trigonal TaMoSiC$_{3}$ [P3m1, no. 156], germanium at the carbon position (Ge$_{\mathrm{C}}$) (next to 3 Mo and 1 Ta), on 1 of 12 sublattice sites / LDA (remark: doubtful: it includes the strain energy of another functional's geometry) / substitutional energy 0.54 eV
orthorhombic Cu$_{2}$SnTe$_{3}$(100) [Imm2, no. 44], t$_{film}$ = 4.3 Å / LDA / E$_{vac}$ − E$_{CBM}$ 4.44 eV
Mg2PtS4 [Imma] / MACE-MPA-0 (machine-learned potential) / ΔE$_{f}$ -0.84 eV/atom
monoclinic ScRhNiSi$_{3}$ [C2/m, no. 12], gallium at the silicon position (Ga$_{\mathrm{Si}}$) (3-fold site), on 1 of 24 sublattice sites / GGA-PBEsol / substitutional energy 0.34 eV
tetragonal ordered MgIn$_{0.75}$Al$_{0.25}$ [P4/mmm, no. 123] / r²SCAN / average volume per atom 21.7 Å³/atom
tetragonal ScZrRuIn [P4mm, no. 99], hafnium at the scandium position (Hf$_{\mathrm{Sc}}$), on 1 of 8 sublattice sites / GGA-PBEsol / substitutional energy 0.48 eV
monoclinic Zr$_{2}$PtGe(100) [P2$_{1}$/m, no. 11], t$_{film}$ = 10.2 Å / vdW-DF3-opt1 (remark: doubtful: it includes the strain energy of another functional's geometry) / surface energy per unit area 1.86 J m-2
rhombohedral Ta$_{3}$V$_{2}$C$_{5}$ [R$\bar{3}$m, no. 166] / PBEsol+DMFT / highest long-lived on-site d-electron moment in the paramagnetic (PM) phase 0.158 Bohr magnetons / largest instantaneous d-shell magnetic moment 1.762 Bohr magnetons
monoclinic Ba$_{2}$GeP$_{2}$ [P2$_{1}$/c, no. 14], copper at the germanium position (Cu$_{\mathrm{Ge}}$), on 1 of 8 sublattice sites / GGA-PBEsol / calculated width of the largest electronic gap close to E$_{F}$ 0.466 eV / calculated HOMO-LUMO gap 0.000 eV
trigonal ordered Hf$_{0.5}$Zr$_{0.5}$Se$_{1.5}$Te$_{0.5}$ [P$\bar{3}$m1, no. 164], neutral selenium vacancy (V$_{\mathrm{Se}}$) (site 1 of 3), 36-atom host supercell, chemical potentials taken from the elemental phases / r2SCAN+D3(BJ)-ATM / ΔE$_{f}$ 4.11 eV
tetragonal ordered LaP$_{0.5}$As$_{0.5}$ [P4/mmm, no. 123] / PET-OMat-S (machine-learned potential) / lowest optical phonon frequency at Γ (imaginary shown as negative) 79.31 cm-1
tetragonal Sr$_{4}$As$_{2}$Te [I4$_{1}$/amd, no. 141], neutral arsenic vacancy (V$_{\mathrm{As}}$), 28-atom host supercell, chemical potentials taken from the elemental phases / r2SCAN+rVV10 / ΔE$_{f}$ 4.20 eV
monoclinic ordered MoSe$_{1.25}$Te$_{0.75}$ [Cm, no. 8] / rVV10 / K$_{0}$ 45 GPa
cubic TaFe$_{4}$In [F$\bar{4}$3m, no. 216], neutral indium-on-tantalum antisite defect (In$_{\mathrm{Ta}}$), 24 atoms per supercell / PBEsol+DMFT / highest long-lived on-site d-electron moment in the paramagnetic (PM) phase 1.405 Bohr magnetons / largest instantaneous d-shell magnetic moment 2.175 Bohr magnetons
KNa2Au3P2 [R-3m] / vdW-DF-cx / ΔE$_{f}$ -0.40 eV/atom
Cu2AlGaO4 [Imm2] / r²SCAN / ρ 5.720 g/cm3 / mean nearest-neighbour distance 1.880 Å / cell parameter a 2.906 Å / b 22.77 Å / unit-cell edge length c 5.049 Å / Al–neighbour distance averaged over the 6 closest atoms 1.918 Å